r2SCAN predicts that Sn(PO4)(OH)·H2O (space group P21/c) has a shear modulus of 35 GPa and a Young's modulus of 89 GPa. r2SCAN predicts that Ba10CuB5N12 (space group I-42m) has a shear modulus of 32 GPa and a Young's modulus of 83 GPa. r2SCAN gives Sn2Cd29Li2Te32 (space group P-4m2) a shear modulus of 9 GPa and a Young's modulus of 24 GPa. r2SCAN+rVV10 gives BeAg2SiSe4 (space group I-4) a shear modulus of 16 GPa and a Young's modulus of 44 GPa. r2SCAN gives AlRh2Mg2 (space group I4/mmm) a shear modulus of 74 GPa and a Young's modulus of 177 GPa. r2SCAN+rVV10 gives Ni2Se3 (space group Pbcn) a shear modulus of 43 GPa and a Young's modulus of 113 GPa. r2SCAN gives Mo7Nb3 (space group C2/m) a shear modulus of 103 GPa and a Young's modulus of 270 GPa. r2SCAN predicts that Hf4SiN3 (space group P63/mmc) has a shear modulus of 118 GPa and a Young's modulus of 302 GPa. r2SCAN+rVV10 gives InLa3Te2 (space group Immm) a shear modulus of 27 GPa and a Young's modulus of 70 GPa. r2SCAN+rVV10 predicts that CsBa3I6 (space group P21/m) has a shear modulus of 7 GPa and a Young's modulus of 18 GPa. r2SCAN predicts that Sn2Ta4GeC2 (space group P-6m2) has a shear modulus of 76 GPa and a Young's modulus of 197 GPa. r2SCAN predicts that Re2MgN4 (space group Pnnm) has a shear modulus of 140 GPa and a Young's modulus of 346 GPa. r2SCAN predicts that Ni3Co7 (space group Amm2) has a shear modulus of 104 GPa and a Young's modulus of 269 GPa. r2SCAN+U gives pyrochlore In2Pt2O7 a shear modulus of 110 GPa and a Young's modulus of 283 GPa. LDA predicts that Pt2SbTe3 (space group P-3m1) has a shear modulus of 39 GPa and a Young's modulus of 101 GPa. r2SCAN gives Co2HgAs2 (space group I4/mmm) a shear modulus of 13 GPa and a Young's modulus of 32 GPa. r2SCAN+rVV10 gives TaCuO3 (space group R-3c) a shear modulus of 72 GPa and a Young's modulus of 197 GPa. r2SCAN predicts that Li3BiSn2O8 (space group P43212) has a shear modulus of 53 GPa and a Young's modulus of 129 GPa. r2SCAN predicts that Be2Li6O5 (space group P-1) has a shear modulus of 58 GPa and a Young's modulus of 142 GPa. r2SCAN predicts that BeMoSi (space group Pnma) has a shear modulus of 118 GPa and a Young's modulus of 295 GPa. r2SCAN+U predicts that brannerite-type Ti2CeO6 has a shear modulus of 65 GPa and a Young's modulus of 170 GPa. r2SCAN+U gives Ta3Cu6La3Ba6O25 (space group Cmmm) a shear modulus of 81 GPa and a Young's modulus of 206 GPa. r2SCAN+rVV10 gives SnGeTe2 (space group P21/c) a shear modulus of 15 GPa and a Young's modulus of 38 GPa. r2SCAN+U gives MoV7Ni8Sr2Ba2O32 (space group P1) a shear modulus of 49 GPa and a Young's modulus of 127 GPa.